Computed values

Crystal, Symmetry, Case, Method, Result
C18H14O2Se2, P-1, -, r²SCAN+D3(BJ), formation enthalpy 0.0 eV/atom
SnFe2, P-3m1, magnetic ordering: ferromagnetic, PBEsol, net magnetization 1.2 μB per atom